Calculated properties

amorphous InGaZnO4 of low density (5.24 g/cm³), Zn atom (bonded to 4 O; 3.89 Å from the defect) at an O vacancy holding one H (charge +1; as H on metal; the missing O was bonded to 1 In, 1 Ga and 1 Zn; nearest metals Ga at 1.5 Å, Zn at 2.4 Å, In at 3.3 Å, Zn at 3.4 Å and Zn at 3.4 Å) by LAK on r²SCAN geometries (remark: such values missed their lab check; a learned potential made the glass) → quadrupole coupling C_Q of ⁶⁷Zn -22.4 MHz